transition-state theory with Eckart tunneling on PW6B95-D3(BJ)//ωB97X-D3(BJ) run on gas-phase reaction Hf(CH3O)(MeCp)2(CH3) + SiH3NHSiH3 → Hf(N(SiH3)2)(MeCp)2(CH3) + CH3OH, second reactant: a molecular model of an imide bridge; surface modeled: silicon nitride (remark: not checked against measurements) finished: decadic logarithm of the reaction rate constant in cm³ per molecule per second at 100 °C in the high-pressure limit = -24.9, decadic logarithm of the reaction rate constant in cm³ per molecule per second at 200 °C in the high-pressure limit = -23.4, decadic logarithm of the reaction rate constant in cm³ per molecule per second at 300 °C in the high-pressure limit = -22.3, decadic logarithm of the reaction rate constant in cm³ per molecule per second at 400 °C in the high-pressure limit = -21.5
r2SCAN ΔSCF on HSE06 geometries run on monoclinic HfO2(001) on amorphous SiO2, O atom (bonded to 1 Si at 1.64 Å and 2 Hf at 2.08 to 2.35 Å; at the interface) in a stack (remark: atoms' shifts narrowly missed their lab check; one small model of the interface) finished: O 1s XPS chemical shift from the mean line in the interior of the monoclinic HfO2 layer = 1.19 eV
a collision-limit estimate on CCSD(T)//PBE0-D3(BJ) with Lindemann falloff run on gas-phase reaction MoCl3 → MoCl2 + Cl (remark: not checked against measurements) finished: common logarithm of an upper bound to k in s⁻¹ at 300 °C, N2 bath gas at 100 Pa = -20.7
HSE run on wurtzite Al0.75Sc0.25N doped with 8.33% Y on the cation sites, fully relaxed, single Al32Sc12Y4N48 SQS finished: ε⊥(0) relative to c at fixed strain = 9.50, ε33^S (static) = 13.17
r2SCAN+rVV10 run on a parallel bilayer of PtSe2 on SnS2 with its upper layer shifted 5/12 of the cell's long diagonal from AbC CaB stacking, sites lettered from the bottom, anions in capitals, strained to a common lattice, AbC AbC is at 1/3 (remark: not checked against measurements) finished: E − E(AbC AbC) = 9.97 meV per unit cell, vertical separation between the closest atomic planes of neighboring layers = 3.119 Å, out-of-plane potential difference (top minus bottom, in vacuum) = -58.8 mV
PW6B95-D3(BJ)//ωB97X-D3(BJ) run on the gas-phase reaction RuO4 + Si(OH)2(OSiH3)2 → RuO3(OSi(OH)(OSiH3)2)(OH), second reactant: a molecular model of a geminal silanol; surface modeled: silica (remark: not checked against measurements) finished: singlet TS enthalpy relative to isolated reactants (T = 298 K) = 115.9 kJ/mol
r²SCAN run on B4 ZnO, Mg-for-Zn substitution (Mg_Zn), defect charge 0, point group C3v finished: mean Mg–O distance (defect Mg to 4 O neighbours) = 1.959 Å, total magnetic moment (spin contribution) = 0 μ_B
RPBE//rev-vdW-DF2 run on atomic Cl adsorbed on Mo/N-terminated β-Mo2N(001) (remark: the same calculation in rev-vdW-DF2 missed its lab check on binding energies) finished: harmonic ΔG_ads at 200 °C, 10 Pa = -2.68 eV, harmonic ΔG_ads at 300 °C, 10 Pa = -2.47 eV, harmonic ΔG_ads at 400 °C, 10 Pa = -2.27 eV
HSE run on monoclinic HfO2 [P21/c, monoclinic], Cr-for-Hf substitution (Cr_Hf), charge 0, spin 1, about C1 symmetry, nucleus: O with 1 Cr at 1.81 Å and 2 Hf at 2.21 to 2.23 Å, 1.81 Å from the atom with the most spin finished: ¹⁷O A-tensor eigenvalue of smallest magnitude = -6.52 MHz, ¹⁷O A-tensor eigenvalue of intermediate magnitude = 8.79 MHz, ¹⁷O A-tensor eigenvalue of largest magnitude = 17.6 MHz, core contribution to the ¹⁷O Fermi contact term = -4.85 MHz
transition-state theory on ωB97M-V//r2SCAN+rVV10 run on methylated amorphous SiO2 with 2.8 × 10¹⁴ Si-CH3/cm² and 1.4 × 10¹⁴ OH/cm² (SiOCH model), reaction C-H* + RuO4 → C-(RuO4·H)* at a full inhibitor layer of acetic acid (bound by AcOH + OH* → C2H3O2* + H2O; 0.7 per nm²), 10 Pa gas pressure, 1.45 nm² cell (remark: not checked against measurements; its electronic state is in doubt; one patch of a glass that a learned potential made; the product can fall back, so it assumes a further step that takes 1 s; the slab may have a lower form; with estimated vibrations) finished: lg(r_net / s⁻¹) per site, competing pathways excluded, T = 150 °C = -8.5, lg(r_net / s⁻¹) per site, competing pathways excluded, T = 250 °C = -6.8, lg(r_net / s⁻¹) per site, competing pathways excluded, T = 350 °C = -5.6
RPBE run on the Σ5 (430)/(100)[001] asymmetric tilt grain boundary in CsCl-type RuAl (remark: not checked against measurements; may depend on the cell's size) finished: work of separation = 3.07 J m⁻²
ωB97M-V//ωB97X-D3(BJ) run on the gas-phase dissociation NiCl2(OMe2) → NiCl(OMe2) + Cl (remark: not checked against measurements) finished: dissociation energy at 0 K = 3.36 eV